Simulation summary

According to r2SCAN+rVV10, CsNbCl6 (cesium niobium chloride) (C2/c, #15) has a nearest-neighbour Nb–Cl distance of 2.36 Å and a nearest-neighbour Cs–Cl distance of 3.55 Å. At the DFT (r2SCAN) level, Rb2MoO3(SeO3) (Pnma, #62) shows a nearest-neighbour Se–O distance of 1.65 Å, a nearest-neighbour Mo–O distance of 1.74 Å and a nearest-neighbour Rb–O distance of 2.90 Å.